Computed values

compound  case  theory  remark  result
clean Cu(111)  reaction Ru(EtCp)2 → Ru(EtCp)* + EtCp* (Ru(EtCp)2 = bis(ethylcyclopentadienyl)ruthenium) at a full inhibitor layer of octylphosphonic acid (bound by OctPO3H2 → PC8H18O3* + ½ H2; 5.4 per nm²), less one molecule per cell,, 1.48 nm² periodic slab model  r²SCAN+rVV10  not checked against measurements; a surface atom is drawn up, over an unknown barrier; an inhibitor lifts off the surface, over an unknown barrier; from a constrained structure, not a true saddle; includes a rearrangement of the surface; the inhibitors move aside, over an unknown barrier; the reference layer relaxed to a lower form  transition-state energy relative to the separated reactants 4.76 eV; surface reaction barrier starting from the adsorbed state 5.27 eV
clean Ru(0001)  reaction CoCp2 → C10H9Co* + H* (by C-H scission; CoCp2 = bis(cyclopentadienyl)cobalt) at a full inhibitor layer of acetylacetone (enol) (bound by Hacac → C5H7O2* + ½ H2; 2.5 per nm²), less one molecule per cell,, 1.57 nm² periodic slab model  rev-vdW-DF2//r²SCAN+rVV10  not checked against measurements  transition-state energy relative to the separated reactants -0.88 eV; surface reaction barrier starting from the adsorbed state 0.21 eV; increase in TS energy caused by the inhibitor, relative to the uninhibited surface, each at its best site 0.55 eV; ΔE<sub>r</sub> for forming the adsorbed products from the non-interacting reactants -1.27 eV
amorphous SiO<sub>2</sub> film surface with an areal OH density of 4.1/nm²  reaction O-[C3H9Si]* + GaCl3 → O-GaCl2* + [C3H9Si]Cl at a full inhibitor layer of (dimethylamino)trimethylsilane (bound by SiMe3(NMe2) + H* → SiC3H9* + C2H7N; 2.8 per nm²), less one molecule per cell,, 1.45 nm² periodic slab model  r²SCAN+rVV10  not checked against measurements; one patch of a glass that a learned potential made; the slab has a lower form  transition-state energy relative to the separated reactants 0.49 eV; surface reaction barrier starting from the adsorbed state 1.58 eV; ΔE<sub>r</sub> for forming the adsorbed products from the non-interacting reactants -0.37 eV; reaction energy from the separated reactants to the separated products -0.10 eV
amorphous HfO2 with 6.7 F per nm²  reaction [C2H6N]* + MoO2Cl2 → Cl* + [C2H6N]MoO2Cl at a full inhibitor layer of (dimethylamino)trimethylsilane (bound by SiMe3(NMe2) + F* → C2H6N* + SiC3H9F; 2.5 per nm²), less one molecule per cell,, 1.19 nm² cell  ωB97M-V//r²SCAN+rVV10  not checked against measurements; one patch of a glass that a learned potential made; the slab has a lower form  transition-state energy relative to the separated reactants 0.80 eV; surface reaction barrier starting from the adsorbed state 2.15 eV
bare TiN(100)  reaction Mo(CO)6 → Mo(CO)5* + CO* at a full inhibitor layer of iodoethane (bound by EtI → C2H5* + I*; 1.7 per nm²), 1.78 nm² cell  optB88-vdW//r²SCAN+rVV10  not checked against measurements; the inhibitors move aside, over an unknown barrier  transition-state energy relative to the separated reactants -0.36 eV; increase in TS energy caused by the inhibitor, relative to the uninhibited surface, each at its best site 0.46 eV
clean Mo(110)  reaction [C4H9O3P]H* + MoF6 → [C4H9O3P]MoF5* + HF at a full inhibitor layer of butylphosphonic acid (bound by BuPO3H2 → PC4H10O3* + ½ H2; 5.9 per nm²), less one molecule per cell,, 1.54 nm² periodic slab model  optB88-vdW//r²SCAN+rVV10  not checked against measurements; from a constrained structure, not a true saddle; the reference layer relaxed to a lower form; the top may be a constrained point on the way into the layer  transition-state energy relative to the separated reactants -0.41 eV
clean W(110)  reaction Hf(NMe2)4 → C8H23HfN4* + H* (by C-H scission; Hf(NMe2)4 = tetrakis(dimethylamido)hafnium) at a full inhibitor layer of imidazole (bound by imidazole → C3H3N2* + ½ H2; 6.1 per nm²), less one molecule per cell,, 1.48 nm² periodic slab model  optB88-vdW//r²SCAN+rVV10  not checked against measurements; the inhibitors move aside, over an unknown barrier  transition-state energy relative to the separated reactants 0.86 eV; surface reaction barrier starting from the adsorbed state 2.14 eV; increase in TS energy caused by the inhibitor, relative to the uninhibited surface, each at its best site 3.79 eV